Calculated properties

With HSE06 ΔSCF on r²SCAN+rVV10 geometries, we obtain for a surface Zr atom (bonded to 6 O, and to O of the adsorbate; 1.3 Å below the adsorbate-free surface's top heavy atom; one of 2 alike) beside reacted acetic acid (split into C2H3O2 (on Zr) and H (on O)) on clean ($\bar{1}$11) face of ZrO$_{2}$ in the monoclinic phase (0.75 nm⁻² coverage) (remark: its lab check passed, but had no case like this; its calibration, in a metal, may not carry over; other products may be lower; less sure for a transition metal in a compound) a core-level Zr 3d5/2 binding energy (from the vacuum level of the adsorbate-free surface, calibrated to one measured line) of 186.87 eV.